DFT results

Crystal & Space group & Functional & zz component of the Rh electric-field-gradient tensor in its principal axis system [×10²¹ V/m²] & Asymmetry parameter of the electric field gradient at Rh \\
\hline
intermetallic Nb$_3$RhIr$_2$ & P4/mmm, No. 123 & r2SCAN meta-GGA & 4.77 & 0.00 \\